Relaxed structures from a DFT study of Au on Ga's site in Ga3AlAs4 (P-43m)

They can include metastable forms and reference structures, such as a clean host or a free molecule. Learned potentials proposed many of the starting structures, and made any amorphous part.

A periodic cell (Al6As24AuGa17, charge +4), relaxed in DD-RSH-CAM:
48
Lattice="-5.6712 -5.6712 5.6712 -5.6712 5.6712 5.6712 -5.6712 0 -11.3425" pbc="T T T"
As -7.183 1.392 -7.05
Ga -8.465 -2.771 -5.728
Al -11.306 -0.004 -5.698
Al -5.592 0.021 -5.685
Ga -8.568 2.892 -5.636
As -9.87 -4.258 -4.297
As -7.065 -1.398 -4.294
As -9.951 1.395 -4.254
As -4.257 1.423 -4.233
Ga -8.468 0.015 -2.906
Au -11.356 -2.815 -2.833
Ga -2.842 -0.034 -2.848
Ga -11.353 2.84 -2.842
Ga -5.681 2.815 -2.821
As -9.851 -1.415 -1.367
As -4.256 -1.424 -1.431
As -12.76 1.4 -1.43
As -7.106 1.401 -1.412
As -9.934 4.239 -1.421
Ga -8.45 -2.932 0.037
Al -11.403 -0.002 0.009
Al -5.684 -0.032 -0.032
Al -0.102 0.02 -0.002
Ga -8.508 2.818 -0.003
As -12.772 -1.419 1.428
As -7.091 -1.404 1.399
As -9.909 1.382 1.39
As -4.32 1.414 1.409
As -7.099 4.241 1.415
Ga -2.865 -0.012 2.745
Ga -5.674 -2.859 2.794
Ga -8.515 -0.032 2.825
Ga -11.321 2.821 2.802
Ga -5.715 2.823 2.849
Ga -14.172 -0.011 2.905
As -7.099 -4.244 4.216
As -9.945 -1.404 4.248
As -4.27 -1.42 4.231
As -12.712 1.412 4.241
As -7.116 1.381 4.263
As -4.301 4.274 4.282
Ga -8.579 -2.927 5.609
Al -11.354 -0.035 5.683
Ga -8.524 2.812 5.651
As -7.181 -1.42 7.025
As -9.927 1.395 7.057
As -7.103 4.235 7.077
Ga -8.56 0.009 8.556

A periodic cell (Al6As24AuGa17, charge +3, net moment 1 μB), relaxed in DD-RSH-CAM:
48
Lattice="-5.6712 -5.6712 5.6712 -5.6712 5.6712 5.6712 -5.6712 0 -11.3425" pbc="T T T"
As -7.212 1.444 -7.015
Ga -8.436 -2.785 -5.762
Al -11.306 -0.022 -5.684
Al -5.621 0.032 -5.693
Ga -8.595 2.888 -5.604
As -9.829 -4.222 -4.337
As -7.065 -1.402 -4.301
As -9.966 1.395 -4.238
As -4.26 1.412 -4.237
Ga -8.488 -0.012 -2.903
Au -11.351 -2.89 -2.842
Ga -2.843 -0.036 -2.845
Ga -11.352 2.849 -2.845
Ga -5.684 2.811 -2.826
As -12.741 1.397 -1.452
As -9.873 -1.42 -1.372
As -4.262 -1.431 -1.426
As -7.117 1.392 -1.423
As -9.938 4.262 -1.428
Ga -8.467 -2.928 0.027
Al -11.401 -0.016 0.001
Al -5.689 -0.026 -0.029
Al -0.068 0.03 0.002
Ga -8.518 2.826 -0.017
As -12.773 -1.417 1.433
As -7.099 -1.409 1.399
As -1.424 -1.41 1.41
As -9.921 1.385 1.386
As -4.314 1.403 1.404
As -7.096 4.235 1.413
Ga -5.676 -2.856 2.803
Ga -8.518 -0.021 2.827
Ga -2.854 0.009 2.773
Ga -11.331 2.826 2.807
Ga -5.702 2.822 2.846
Ga -14.174 0.006 2.879
As -7.097 -4.255 4.22
As -4.261 -1.417 4.227
As -12.719 1.407 4.246
As -9.941 -1.411 4.252
As -7.107 1.381 4.273
As -4.301 4.27 4.281
Ga -8.566 -2.926 5.62
Al -11.35 -0.027 5.683
Ga -8.515 2.824 5.666
As -7.171 -1.426 7.037
As -9.922 1.396 7.07
Ga -8.549 -0.009 8.549

A periodic cell (Al6As24AuGa17, net moment 2 μB), relaxed in DD-RSH-CAM:
48
Lattice="-5.6712 -5.6712 5.6712 -5.6712 5.6712 5.6712 -5.6712 0 -11.3425" pbc="T T T"
As -7.075 -1.382 -9.917
Ga -8.517 0.012 -8.49
As -9.931 -1.423 -7.081
As -7.191 1.429 -7
Al -11.332 -5.643 -5.665
Ga -8.444 -2.837 -5.726
Al -11.329 -0.015 -5.657
Al -5.679 0.029 -5.676
Ga -8.567 2.836 -5.619
As -9.813 -4.25 -4.343
As -7.069 -1.414 -4.27
As -4.246 1.412 -4.258
As -9.955 1.406 -4.225
Ga -8.493 -0.01 -2.851
Au -11.335 -2.982 -2.843
Ga -5.667 -2.832 -2.836
Ga -2.831 -0.007 -2.836
Ga -11.341 2.849 -2.836
As -9.897 -1.404 -1.399
As -4.255 -1.413 -1.408
As -12.725 1.406 -1.446
As -7.086 1.419 -1.422
As -9.935 4.289 -1.424
Ga -8.489 -2.85 0.001
Al -11.355 -0.013 -0.008
Al -5.675 0.005 -0.004
Ga -8.515 2.849 -0.017
As -12.75 -1.427 1.414
As -7.085 -1.403 1.415
As -9.929 1.413 1.401
As -4.267 1.408 1.412
As -7.082 4.254 1.411
Ga -11.329 -2.839 2.829
Ga -5.678 -2.835 2.841
Ga -14.16 0.008 2.82
Ga -8.506 0.012 2.836
Ga -5.668 2.836 2.835
As -7.088 -4.256 4.258
As -9.928 -1.403 4.257
As -12.739 1.409 4.257
As -7.079 1.411 4.272
As -4.272 4.258 4.27
Ga -8.52 -2.848 5.667
Al -11.338 0.005 5.678
Ga -8.494 2.849 5.686
As -7.119 -1.405 7.077
As -9.926 1.422 7.092
Ga -8.52 -0.005 8.52

A periodic cell (Al6As24AuGa17, charge +1, net moment 1 μB), relaxed in DD-RSH-CAM:
48
Lattice="-5.6712 -5.6712 5.6712 -5.6712 5.6712 5.6712 -5.6712 0 -11.3425" pbc="T T T"
As -7.066 -1.354 -9.908
Ga -8.491 0.073 -8.503
As -9.892 -1.4 -7.1
As -7.217 1.53 -6.952
Ga -8.37 -2.796 -5.786
Al -11.342 -5.595 -5.652
Al -11.311 -0.043 -5.655
Al -5.653 0.077 -5.684
Ga -8.625 2.884 -5.553
As -9.778 -4.145 -4.378
As -7.039 -1.395 -4.286
As -9.974 1.383 -4.196
As -4.242 1.418 -4.228
Ga -8.502 -0.049 -2.859
Au -11.329 -3.005 -2.833
Ga -14.167 -0.043 -2.809
Ga -2.825 -0.02 -2.831
Ga -5.684 2.829 -2.831
Ga -11.333 2.875 -2.833
As -12.689 1.383 -1.469
As -9.876 -1.474 -1.36
As -4.242 -1.421 -1.399
As -7.111 1.398 -1.424
As -9.929 4.315 -1.424
Al -11.358 -0.04 -0.001
Al -5.676 -0.003 -0.008
Ga -8.516 2.853 -0.022
Ga -8.447 -2.886 0.054
As -12.777 -1.399 1.445
As -7.065 -1.405 1.432
As -9.918 1.399 1.39
As -4.282 1.416 1.41
As -7.08 4.245 1.414
Ga -5.639 -2.838 2.839
Ga -8.5 0.006 2.84
Ga -14.173 0.072 2.844
Ga -11.316 2.84 2.829
Ga -5.679 2.834 2.853
As -7.081 -4.249 4.239
As -9.937 -1.404 4.25
As -12.712 1.419 4.27
As -7.078 1.394 4.294
As -4.289 4.279 4.289
Ga -8.551 -2.884 5.624
Al -11.324 -0.002 5.692
Ga -8.479 2.854 5.701
As -7.128 -1.477 7.049
As -9.888 1.402 7.102
